First-principles data

Ba2NiH5 [I4mm, #107] was studied in PBEsol+DMFT at 600 K with a fixed double counting, where its percentage of magnetic-ion-derived states at the poorer edge of the DMFT gap E_g, reported as 0 if E_g is zero or set by a wide band equals 0.00 %.
β-MoGe2 was studied in PBEsol+DMFT at 600 K with a fixed double counting, where its percentage of magnetic-ion-derived states at the poorer edge of the DMFT gap E_g, reported as 0 if E_g is zero or set by a wide band equals 0.00 %.
SmMn2Ge2 [I4/mmm, #139] (double counting: fixed, kelvin: 600) was studied in PBEsol+DMFT at 600 K with a fixed double counting (remark: 4f levels left out), where its percentage of magnetic-ion-derived states at the poorer edge of the DMFT gap E_g, reported as 0 if E_g is zero or set by a wide band equals 0.00 %.
Within r2SCAN+DMFT at 600 K with no U on the anions, Dy3NiGaSe7 [P63, #173] (double counting: following, bands: r2scan, kelvin: 600) (remark: 4f levels left out) is found to have a percentage of magnetic-ion-derived states at the poorer edge of the DMFT gap E_g, reported as 0 if E_g is zero or set by a wide band of 21 %.